DFT results

[TASK] Ga-site vacancy with H added, near the interface of SiO2 on the polar faces of GaN, at a depth of 3.3 Å in GaN, measured from interface 1 between its Ga face (0001) and SiO2 (remark: one site in one model; a metastable level in HSE06; the defect moves or rebonds away from this site; the same calculation in HSE06 missed its lab check): thermodynamic charge transition level ε(+3/+2) referenced to the GaN valence band maximum = 0.26 eV
[HISS] Al2O3/GaN(0001) interface with a nearby nitrogen vacancy, at a depth of 0.9 Å in GaN, measured from interface 2 between its N face (000-1) and Al2O3 (remark: one site in one model; one charge is only metastable; the same calculation in HSE06 missed its lab check): thermodynamic charge transition level ε(0/-1) referenced to the GaN valence band maximum = 4.37 eV